Computed values

Crystal & System & Functional & Remark & Result \\
\hline
fluorinated α-Al2O3(0001), with 10.2 F per nm² & ligand transfer F* + Si(CH3)3(NMe2) → NMe2* + SiF(CH3)3, which hands NMe2 to a top Al atom (originally bonded to 2 O and 2 F), 1.37 nm² cell & rev-vdW-DF2//r2SCAN+rVV10 & r2SCAN+rVV10 missed its lab check on barriers; the starting site has a lower form & activation energy from the adsorbed state 1.18 eV; energy of the TS referenced to the separated reactants -0.17 eV; reverse activation barrier relative to the adsorbed products 0.18 eV; largest cumulative energy rise from any state to a later one on the reaction and desorption pathway 1.18 eV \\
α-cristobalite SiO2(101) with 4.9 single silanols per nm² & reaction O-Pd(acac)* + HCOOH → O-Pd(O2CH)* + Hacac (co-reactant's ligand exchange; following O-H* + Pd(acac)2 → O-Pd(acac)* + Hacac; the grafted Pd is bonded to one O and one OH of the surface), 1.63 nm² cell & HSE06-D3(BJ)//r2SCAN+rVV10 & r2SCAN+rVV10 missed its lab check on barriers & activation energy from the adsorbed state 1.40 eV; E(TS) − E(separated reactants) 0.52 eV; activation barrier for the reverse reaction, starting from the adsorbed products 0.01 eV \\
clean InSb(110) & reaction Sb(CH3)3(g) → Sb(CH3)2* + CH3* (dissociative adsorption; Sb(CH3)2 goes to the Sb atom and CH3 to the In atom) at two bonded surface atoms (bare In and bare Sb), 1.80 nm² cell & RPBE//r2SCAN+rVV10 & r2SCAN+rVV10 missed its lab check on barriers & activation energy from the adsorbed state 1.85 eV; apparent barrier referenced to separated reactants 1.73 eV; reverse activation energy 1.56 eV \\
hydroxylated monoclinic HfO$_{2}$($\bar{1}$11) with 2.3×10¹⁴ cm⁻² terminal and 2.3×10¹⁴ cm⁻² bridging OH groups & reaction O-H* + Ga(NMe2)3 → O-Ga(NMe2)2* + HNMe2 (first ligand exchange), 1.31 nm² supercell & HSE06-D3(BJ)//r2SCAN+rVV10 & r2SCAN+rVV10 missed its lab check on barriers; the reference surface relaxed to a lower form; the surface rearranged as it relaxed & activation energy from the adsorbed state 0.54 eV; apparent barrier referenced to separated reactants -2.80 eV; E$_{a}$,rev (from adsorbed products) 1.03 eV; max(E$_{j}$ − E$_{i}$) over all states i and later states j of the reaction path, including the desorbed state 0.77 eV \\
H-covered Ge(001)-2×1 & reaction SnCl4(g) + H* → SnCl3* + HCl(g) (exchange with a surface group; the two bonds swap partners) at a surface Sn atom next to Ge, 2.56 nm² cell & HSE06-D3(BJ)//r2SCAN+rVV10 & not checked against measurements & activation energy from the adsorbed state 1.21 eV; apparent barrier referenced to separated reactants 0.58 eV; E$_{a}$,rev (from adsorbed products) 1.73 eV; max(E$_{j}$ − E$_{i}$) over all states i and later states j of the reaction path, including the desorbed state 1.21 eV \\
amorphous GaF3 & ligand transfer F* + SiCl2(CH3)2 → Cl* + SiFCl(CH3)2, which hands Cl to a top Ga atom (originally bonded to 5 F), 1.39 nm² cell & rev-vdW-DF2//r2SCAN+rVV10 & r2SCAN+rVV10 missed its lab check on barriers; one site of one small amorphous model & activation energy from the adsorbed state 0.30 eV; energy of the TS referenced to the separated reactants -0.24 eV; reverse activation barrier relative to the adsorbed products 0.85 eV \\
clean GaP(110) surface & etch step (*P)2(*PCl)GaCl → the surface without it + GaCl(g) (GaCl leaving; once the site has reacted with 1 Cl2), 1.25 nm² supercell & r2SCAN+rVV10 & not checked against measurements; it's only for a move to another site; the saddle may be that of another motion & energy barrier 3.05 eV; reverse activation barrier relative to the adsorbed products 1.16 eV; largest cumulative energy rise from any state to a later one on the reaction and desorption pathway 3.19 eV \\
H-saturated Si(100)-(2×1) dimer surface, one H per dimer atom & reaction Si-H* + SbCl3 → Si-SbCl2* + HCl (ligand exchange on a hydrogen-ended surface), 1.18 nm² supercell & r2SCAN+rVV10 & not checked against measurements; a lower path may exist & activation energy from the adsorbed state 1.86 eV; apparent barrier referenced to separated reactants 1.44 eV; E$_{a}$,rev (from adsorbed products) 1.45 eV; max(E$_{j}$ − E$_{i}$) over all states i and later states j of the reaction path, including the desorbed state 1.86 eV \\
Ge(111):H (1 H per top Ge) & etch step (*Ge)GeH(OH)2 + H2O(g) → *GeH + GeH(OH)3(g) (H2O breaking the last Ge-Ge back bond), cell area 1.25 nm² & RPBE//r2SCAN+rVV10 & r2SCAN+rVV10 missed its lab check on barriers & activation energy from the adsorbed state 1.54 eV; ΔE‡ measured from the separated reactants 1.39 eV; E$_{a}$,rev (from adsorbed products) 1.22 eV \\
amorphous GeSe & reaction Ge-Se + H2O → Ge-OH + H-Se of one molecule with one Ge-Se bond, at the bond with the lowest transition state found & rev-vdW-DF2 on r2SCAN+rVV10 geometries & barely checked against measurements; a learned potential made the glass; probably about 0.2 eV too low, to judge by coupled cluster on molecules & activation energy relative to the molecule's lowest-energy state next to the bond 0.53 eV \\
Si$_{0.5}$Ge$_{0.5}$(100)-2×1 with one H saturating the dangling bond of each dimer atom & etch step (*Ge)2(*SiH)Ge• + CF3I(g) → (*Ge)2(*SiH)GeI + CF3(g) (the dangling bond taking I from CF3I), cell area 1.22 nm² & r2SCAN+rVV10 & this method missed its lab check on barriers; no saddle was found; one random arrangement of the alloy; semilocal DFT tends to lower or remove radicals' barriers; the barrier from the intact adsorbed state is unknown & ΔE‡ relative to the initial state of the path 0.00 eV; max(E$_{later}$ − E$_{earlier}$) over all pairs of states on the reaction pathway, desorption included 0.14 eV \\
clean (001) surface of anatase TiO$_{2}$ & etch step HBr(g) → Br (on 1 Ti) + H (on 1 O), with the surface's Ti-O parted (HBr splitting its H-Br bond, starting over Ti and O), 1.28 nm² supercell & r2SCAN+rVV10 & not checked against measurements; no saddle was found; the surface is metastable, as it has a lower form & activation barrier from the start of the path 0.00 eV \\
NH$_{2}$/NH-terminated β-Si$_{3}$N$_{4}$(0001) (6.0 NH$_{2}$/nm², 6.0 NH/nm²) & etch step (*N)Si(OH)3 + H2O(g) → *NH + Si(OH)4(g) (H2O breaking the last Si-N back bond, with a neighbouring group of the surface as the proton's relay; once the site has reacted with 2 H2O), cell area 1.50 nm² & HSE06-D3(BJ)//r2SCAN+rVV10 with a ωB97M-V cluster correction & r2SCAN+rVV10 missed its lab check on barriers; a lower path may exist & activation energy from the adsorbed state 1.93 eV; ΔE‡ measured from the separated reactants 1.38 eV; E$_{a}$,rev (from adsorbed products) 2.54 eV \\
bare (10$\bar{1}$0)-oriented wurtzite ZnO substrate & reaction Sn(NMe2)4 → Sn(NMe2)3* + NMe2* (dissociative adsorption), 1.34 nm² supercell & RPBE//r2SCAN+rVV10 & r2SCAN+rVV10 missed its lab check on barriers; a lower path may exist; crowded by its periodic images; the saddle may be that of another motion & activation energy from the adsorbed state 1.38 eV; apparent barrier referenced to separated reactants 0.80 eV \\
TiN(100) clean surface & reaction Ta(NtBu)(NEt2)3 → Ta(NtBu)(NEt2)2* + NEt2* (dissociative adsorption), 1.16 nm² supercell & rev-vdW-DF2//r2SCAN+rVV10 & r2SCAN+rVV10 missed its lab check on barriers; crowded by its periodic images & activation energy from the adsorbed state 1.49 eV; apparent barrier referenced to separated reactants -0.81 eV; reverse activation energy 0.88 eV; overall activation energy, largest rise from any state to a later one 1.49 eV \\
otherwise clean InN(10-10) & reaction NH3(g) + H* → NH2* + H2(g) (exchange with a surface group; the molecule's H atom bonds to the surface group's H atom, and the rest of the molecule stays on the surface) at a surface In atom, 1.61 nm² cell & rev-vdW-DF2//r2SCAN+rVV10 & not checked against measurements; a lower path may exist & activation energy from the adsorbed state 1.62 eV; apparent barrier referenced to separated reactants 0.23 eV; E$_{a}$,rev (from adsorbed products) 0.64 eV \\